DFT results

compound & space group & theory & result \\
\hline
Au1 Ir2 Zn3 & No. 65 & r²SCAN & DOS(EF) (with SOC) 0.19 per eV per atom \\
Al1 Fe8 Zr3 & No. 160 & r²SCAN & magnetic moment at the Al site -0.14 Bohr magnetons \\
Y5AsSe5 & C2/m & r2SCAN+rVV10 & plasma energy 3.63 eV; root mean square (RMS) electron velocity on the Fermi surface 6.85 ×10⁵ m/s; figure of merit ρ0λ 26.4 ×10⁻¹⁶ Ω m²; lowest plasma frequency ωp 3.11 eV; largest principal plasma frequency 4.04 eV; ρλ product along the best axis 22.0 ×10⁻¹⁶ Ω m² \\
Mn4Co8Ga3As & R-3m & r²SCAN & shear modulus of elasticity 103 GPa; E 263 GPa; Poisson's ratio (μ) 0.28; volumetric mass density 8.82 g/cm3; B 198 GPa; Ranganathan–Ostoja-Starzewski anisotropy index 0.95 \\